First-principles data

We ran PET-OMAD-S (machine-learned potential) on PtCuAsO [P4/nmm] (remark: without LO-TO splitting) and found that its highest phonon wavenumber at q = 0 (without LO–TO splitting) is 508 cm-1.